First-principles data

compound & space group & theory & result \\
\hline
GaGdO6U & P21 & DFT-r2SCAN & maximum local magnetic moment 6.87 μB; saturation magnetization 0.00 T; energy advantage of parallel spin alignment over the best alternative arrangement -1 meV per magnetic atom \\
CsAuP & Cmce & r2SCAN+rVV10 & magnetic moment per atom 0.00 μB/atom \\
Mo2NiC2 & I4/mmm & DFT-r2SCAN & cell volume per atom 10.9 Å3/atom \\
MgFe6Ge4 & R-3m & DFT-PBE & maximum local magnetic moment 1.96 μB; saturation magnetization 0.00 T; magnitude of the spin polarisation P at the Fermi energy 0.0 %; energy advantage of parallel spin alignment over the best alternative arrangement -34 meV per magnetic atom \\